First-principles data

Ru(hfac)2(CO)2 adsorbed on Ru(0001) precovered with 15.7 Zn per nm², 1.59 nm² cell, hfac: hexafluoroacetylacetonate
functional: r2SCAN+rVV10//rev-vdW-DF2
remark: the same calculation in rev-vdW-DF2 missed its lab check on clean surfaces
energy of adsorption (negative = exothermic): -0.64 eV

SiH2Cl2 on fluorinated α-Al2O3(0001) (5.1 terminal and 5.1 bridging F per nm²), undissociated, 0.73 molecules/nm²
functional: rev-vdW-DF2//r2SCAN+rVV10
remark: not checked against measurements; at best metastable, as a reacted form is lower in r2SCAN+rVV10
adsorption energy, defined as E(adsorbate/surface) − E(surface) − E(free adsorbate): -0.37 eV

additional CO adsorbed on Co/Si-terminated CoSi(100) precovered with 3.4 CO per square nanometre, cell cross-section 1.17 nm^2
functional: rev-vdW-DF2
remark: this method missed its lab check on clean surfaces
energy of adsorption (negative = exothermic): -2.10 eV
adsorption energy relative to that on the clean surface (positive = destabilized): -0.02 eV

atomic Cl adsorbed on Si-terminated PtSi(011) (axes b < a < c) precovered with 7.6 Pt per nm², cell cross-section 1.58 nm^2
functional: RPBE//rev-vdW-DF2
remark: the same calculation in rev-vdW-DF2 missed its lab check on clean surfaces; the surface itself rearranges; the layer has a lower arrangement that the search missed
energy of adsorption (negative = exothermic): -3.17 eV
adsorption energy relative to that on the clean surface (positive = destabilized): 0.32 eV

Rh(hfac)(CO)2 adsorbed on Rh(111) precovered with 5.7 NH per nm², 1.57 nm² cell, hfac: hexafluoroacetylacetonate
functional: optB88-vdW//rev-vdW-DF2
remark: the same calculation in rev-vdW-DF2 missed its lab check on clean surfaces
energy of adsorption (negative = exothermic): -2.93 eV
adsorption energy relative to that on the clean surface (positive = destabilized): 0.48 eV

OH adsorbate on monoclinic ZrO2(001) bearing 7.5 bridging F per nm² from fluorination, undissociated, 0.93 molecules/nm²
functional: HSE06-D3//r2SCAN+rVV10
remark: not checked against measurements
adsorption energy, defined as E(adsorbate/surface) − E(surface) − E(free adsorbate): -1.01 eV

trifluoroacetylacetone (enol) adsorbed on bare monoclinic HfO2(-111), coverage 0.76 per nm², intact
functional: RPBE-D3//r2SCAN+rVV10
remark: not checked against measurements; at best metastable, as a reacted form is lower in r2SCAN+rVV10
adsorption energy, defined as E(adsorbate/surface) − E(surface) − E(free adsorbate): -1.33 eV

SiMe3(NHSiMe3) adsorbed on bare In0.5Ga0.5As(110), coverage 0.51 per nm², intact
functional: r2SCAN+rVV10
remark: this method missed its lab check; the alloy is an ordered stand-in
adsorption energy, defined as E(adsorbate/surface) − E(surface) − E(free adsorbate): -0.92 eV

H2O2 on Ir(111) in the presence of preadsorbed acac (3.1 ligands/nm²), 1.61 nm² cell, acac: acetylacetonate
functional: RPBE//rev-vdW-DF2
remark: the same calculation in rev-vdW-DF2 missed its lab check on clean surfaces; the layer has a lower arrangement that the search missed; the search may have missed a lower arrangement of the layer
energy of adsorption (negative = exothermic): 0.05 eV

cyclo[C(CCH2)CHCHCHCH] adsorbed on Ni-terminated δ-Ni2Si(100) (axes b < a < c) precovered with 15.3 Si per nm², 1.05 nm² cell
functional: r2SCAN+rVV10//rev-vdW-DF2
remark: the same calculation in rev-vdW-DF2 missed its lab check on clean surfaces; the surface itself rearranges
energy of adsorption (negative = exothermic): -2.66 eV
adsorption energy relative to that on the clean surface (positive = destabilized): 0.67 eV

SiH4 adsorbed on the PF3-precovered Si-terminated Mo3Si(110) surface (3.7 PF3/nm²), cell cross-section 1.35 nm^2
functional: rev-vdW-DF2
remark: this method missed its lab check on clean surfaces; the layer rearranges into a higher form than its reference, and a lower one may exist
energy of adsorption (negative = exothermic): -1.02 eV
adsorption energy relative to that on the clean surface (positive = destabilized): 0.37 eV

Mo(CH2CHCH2)Cp(CO)2 adsorbed on Mo(110) precovered with 9.1 CO per nm², 1.75 nm² cell
functional: r2SCAN+rVV10//rev-vdW-DF2
remark: the same calculation in rev-vdW-DF2 missed its lab check on clean surfaces
energy of adsorption (negative = exothermic): -3.39 eV

CH4 on a-Si3N4 with 4.3 F and 4.3 NH per nm², undissociated, 0.86 molecules/nm²
functional: RPBE-D3//r2SCAN+rVV10
remark: not checked against measurements; one small patch, and a learned potential made the glass; the surface is metastable, as it has a lower form
adsorption energy, defined as E(adsorbate/surface) − E(surface) − E(free adsorbate): -0.23 eV

Nb(CH3)3Cl2* on NbSi2(10-12) (Si-terminated) with 5.2 I per nm² pre-adsorbed, cell cross-section 1.53 nm^2
functional: RPBE//rev-vdW-DF2
remark: the same calculation in rev-vdW-DF2 missed its lab check on clean surfaces
energy of adsorption (negative = exothermic): 0.21 eV

Co(CO)4 adsorbed on the CH3-precovered Si-terminated CoSi2(111) surface (5.4 CH3/nm²), cell cross-section 1.12 nm^2
functional: rev-vdW-DF2
remark: this method missed its lab check on clean surfaces; the surface itself rearranges
energy of adsorption (negative = exothermic): -1.97 eV
adsorption energy relative to that on the clean surface (positive = destabilized): -0.08 eV

AlH(CH3)2 adsorbed on Al-terminated RuAl(100) carrying 2.5 preadsorbed C2H5C5H4 per nm², cell cross-section 1.61 nm^2
functional: rev-vdW-DF2
remark: this method missed its lab check on clean surfaces; the layer rearranges into a higher form than its reference, and a lower one may exist; the search may have missed a lower arrangement of the layer
energy of adsorption (negative = exothermic): -1.22 eV

TaBr5 adsorbed on Si-terminated TaSi2(10-12) precovered with 17.7 Ta per nm², 1.53 nm² cell
functional: r2SCAN+rVV10//rev-vdW-DF2
remark: the same calculation in rev-vdW-DF2 missed its lab check on clean surfaces; the surface itself rearranges; an adsorbed state may be short-lived; it may split as it lands; the layer has a lower arrangement that the search missed
energy of adsorption (negative = exothermic): -7.21 eV

SiH2I2 on an isolated monolayer of WS2, undissociated, 0.72 molecules/nm²
functional: rev-vdW-DF2//r2SCAN+rVV10
remark: not checked against measurements
adsorption energy, defined as E(adsorbate/surface) − E(surface) − E(free adsorbate): -0.43 eV

SiH3CH3 on Ni/Si-terminated NiSi(111) with preadsorbed Cp (1.9 nm⁻²), cell cross-section 1.54 nm^2
functional: optB88-vdW//rev-vdW-DF2
remark: the same calculation in rev-vdW-DF2 missed its lab check on clean surfaces; an adsorbed state may be short-lived
energy of adsorption (negative = exothermic): -0.52 eV

AlCl3 adsorbed on Al-terminated Ni2Al3(10-11)
functional: RPBE//rev-vdW-DF2
remark: the same calculation in rev-vdW-DF2 missed its lab check
energy of adsorption (negative = exothermic): -1.81 eV
formation energy, ΔE_form, using solid Al, HCl gas and H2 gas as references: -4.70 eV

MgCp2 adsorbed on bare GaAs(110), coverage 0.74 per nm², intact
functional: r2SCAN+rVV10
remark: this method missed its lab check; partly dissociated, with a bond stretched by over 18%
adsorption energy, defined as E(adsorbate/surface) − E(surface) − E(free adsorbate): -0.99 eV

RuO4 adsorbed on chlorinated rutile TiO2(110), with 2.6 terminal Cl and 2.6 bridging Cl per nm², coverage 0.87 per nm², intact
functional: rev-vdW-DF2//r2SCAN+rVV10
remark: not checked against measurements; depends on the slab's thickness
adsorption energy, defined as E(adsorbate/surface) − E(surface) − E(free adsorbate): -0.89 eV

adsorbed BCl3 on α-quartz SiO2(0001) carrying 9.7 F per square nanometre, undissociated, 0.70 molecules/nm²
functional: ωB97M-V//r2SCAN+rVV10
remark: not checked against measurements
adsorption energy, defined as E(adsorbate/surface) − E(surface) − E(free adsorbate): -0.29 eV

NF3 adsorbed on Ge(100)-(2×1), with one OH and one H on each dimer, and every OH on the same side of the row, coverage 0.78 per nm², intact
functional: ωB97M-V//r2SCAN+rVV10
remark: not checked against measurements; at best metastable, as a reacted form is lower in r2SCAN+rVV10
adsorption energy, defined as E(adsorbate/surface) − E(surface) − E(free adsorbate): -0.23 eV

SiH2I2 adsorbed on silicon-terminated NiSi2(111) after deposition of 15.6 at./nm² of silicon, cell cross-section 1.15 nm^2
functional: RPBE//rev-vdW-DF2
remark: the same calculation in rev-vdW-DF2 missed its lab check on clean surfaces
energy of adsorption (negative = exothermic): 0.28 eV
adsorption energy relative to that on the clean surface (positive = destabilized): 0.03 eV

TiBr4 on Si(111) whose top Si atoms each carry one H, undissociated, 0.87 molecules/nm²
functional: r2SCAN+rVV10
remark: not checked against measurements
adsorption energy, defined as E(adsorbate/surface) − E(surface) − E(free adsorbate): -0.35 eV

OH adsorbed on InP(100)-(2×2), ending in P dimers with one H each, coverage 0.72 per nm², intact
functional: r2SCAN+rVV10 in VASP
remark: not checked against measurements; a bond of the surface opens
adsorption energy, defined as E(adsorbate/surface) − E(surface) − E(free adsorbate): -2.44 eV

AlH3 adsorbed on Al/Cu-terminated θ-CuAl2(101)
functional: r2SCAN+rVV10//rev-vdW-DF2
remark: the same calculation in rev-vdW-DF2 missed its lab check
energy of adsorption (negative = exothermic): -1.81 eV
energy of formation from Al(s) and H2(g): -0.26 eV

octafluorocyclobutane adsorbed on fluorinated bixbyite In2O3(111), with 3.4 bridging F per nm², undissociated, 0.56 molecules/nm²
functional: ωB97M-V//r2SCAN+rVV10
remark: not checked against measurements
adsorption energy, defined as E(adsorbate/surface) − E(surface) − E(free adsorbate): -0.59 eV

InMe3 adsorbed on Pt(111), with a quarter layer of O in fcc hollows (2×2), coverage 0.94 per nm², intact
functional: rev-vdW-DF2
remark: not checked against measurements; at best metastable, as a reacted form is lower in r2SCAN+rVV10
adsorption energy, defined as E(adsorbate/surface) − E(surface) − E(free adsorbate): -0.85 eV

XeF2 adsorbed on hydroxylated wurtzite ZnO(0001), with 5.6 bridging OH per nm², coverage 0.92 per nm², intact
functional: RPBE-D3//r2SCAN+rVV10
remark: not checked against measurements; the slab has an unscreened polarization field; at best metastable, as a reacted form is lower in r2SCAN+rVV10
adsorption energy, defined as E(adsorbate/surface) − E(surface) − E(free adsorbate): -0.42 eV

CHF3 on a fluorinated bixbyite Y2O3(111) slab with 3.1 F in bridging sites per nm², undissociated, 0.52 molecules/nm²
functional: HSE06-D3//r2SCAN+rVV10
remark: not checked against measurements
adsorption energy, defined as E(adsorbate/surface) − E(surface) − E(free adsorbate): -0.58 eV